DFT results

Task: estimate the PBE result for CuAl₃ (C2/m).
Answer: Cu-site bond length averaged over the 12 nearest neighbours 2.762 angstrom

Task: estimate the PBE result for PdNiCuAg (Cm).
Answer: Cu-site bond length averaged over the 12 nearest neighbours 2.719 angstrom